PBEsol on r2SCAN+rVV10 geometries predicts that a vacancy of O at the 180° domain wall on (100) in polar orthorhombic (Pca21) HfO2 (with the tetragonal pattern reversed and the polar layers in register, charge +2, defect at (0.25, 0.25, 0.25) of the non-polar parent's cell, 4-fold O site, one defect per 51 Å² of wall) (remark: not checked against measurements; uncorrected for its images' field, which can attract the wall) has an absolute energy difference between the two domains of 0.005 eV. r2SCAN+rVV10 predicts that Y in place of Hf at the head-to-tail 90° domain wall on (011) in polar orthorhombic (Pca21) Hf0.5Zr0.5O2 (a twin that exchanges b and c, by the operation (a,c,b), cations ordered in planes that alternate along a, charge -1, defect at (0, 0, 0) of the non-polar parent's cell, one defect per 75 Å² of wall) (remark: not checked against measurements; the periodic cell distorts the wall's potential step; uncorrected for its images' field, which can attract the wall) has an absolute energy difference between the two domains of 0.000 eV. r2SCAN on r2SCAN+rVV10 geometries gives La-for-Hf substitution at the (100)-plane 180° ferroelectric domain wall in o-phase (Pca2_1) HfO2 (with the tetragonal pattern kept and the polar layers in register, charge -1, defect at (0, 0, 0) of the non-polar parent's cell, one defect per 51 Å² of wall) (remark: not checked against measurements; uncorrected for its images' field, which can attract the wall) an absolute energy difference between the two domains of 0.008 eV. r2SCAN+rVV10 predicts that a vacancy of O at the 180° domain wall on (010) in polar orthorhombic (Pca21) Hf0.5Zr0.5O2 (with the tetragonal pattern kept and the polar layers in register, cations ordered in planes that alternate along c, charge +2, defect at (0.25, 0.25, 0.25) of the non-polar parent's cell, 4-fold O site, one defect per 53 Å² of wall) (remark: not checked against measurements; uncorrected for its images' field, which can attract the wall) has an absolute energy difference between the two domains of 0.071 eV.